a freestanding MgO thin film with (110) surfaces and 10 cation layers derived from the Fm-3m rocksalt structure (2×2 lateral supercell (A = 50 Å²), top and bottom surfaces each carrying 5 H2O) was studied in PBEsol on r2SCAN+rVV10 geometries (remark: not checked against measurements), where its energy relative to the bulk rock salt (Fm-3m) phase and free H2O at 0 K equals -94.0 meV per cation.